Computed values

According to r2SCANh, Lu$_{2}$Sm$_{4}$O$_{9}$ (space group C2/m) (remark: 4f levels left out) has a calculated band gap of 5.0 eV.

At the r2SCAN level, C49 HfSi$_{2}$ shows a calculated band gap of 0.0 eV. In experiments on it, the band gap is 0 eV (metallic, no gap).